Calculated properties

crystal, space group, case, theory, remark, average nearest-neighbor distance [Å], z_max − z_min of the slab's atomic positions [Å], minimum interatomic distance [Å]
C40 CrSi2 (0001), P6_222, t_film = 8.5 Å, DFT-PBE, doubtful, 2.398, 6.463, 2.338
TiWN (11-20), P3m1, t_film = 6.0 Å, DFT-PBE, -, 2.016, 4.406, 1.981
Ag3Cd, P63/mmc, "(0001) surface, 4.8 Å film", DFT-PBEsol, -, 2.882, 2.549, 2.877
Ba2Bi2O2Se3, C2/m, "(010) surface, 6.2 Å film", DFT-PBEsol, -, 2.440, 4.652, 2.043